RuSi (ruthenium monosilicide) (Pm-3m), vacancy-mediated Na diffusion, substitutional on the Ru site, paired with V_Ru / PBEsol on r²SCAN geometries (remark: not checked against measurements; an upper bound; sensitive to the numerical settings; activation energies built on it missed their lab check) / migration barrier in all three dimensions: 3.69 eV / highest saddle-point energy for solute jumps, relative to the most stable solute–vacancy pair: 1.34 eV